According to HISS, AuCd-type MoPt (sheared by +2.4% between the [010] and [001] axes) has a lowest zone-centre optic mode frequency (negative when imaginary) of 103.3 cm-1.